Computed values

CH3C(C)CHC(C)C(a) → CH3C(C)CHCC(a) + C(a) on the ruthenium (0001) surface | rev-vdW-DF2 (remark: not checked against measurements) | reaction energy (each species adsorbed separately): -0.19 eV
MgO (magnesium oxide), Zn at the Mg position, N_defect = 1E+20 cm-3, zero defect charge | HSE06 (partly with r²SCAN force constants) + T-matrix and Boltzmann transport (remark: the same calculation in r2SCAN missed its lab check) | lattice thermal conductivity at 300 K (with only the defect's mass change): 46.8 W/(m K) | lattice thermal conductivity at 300 K (with only the defect's force-constant change): 53.7 W/(m K)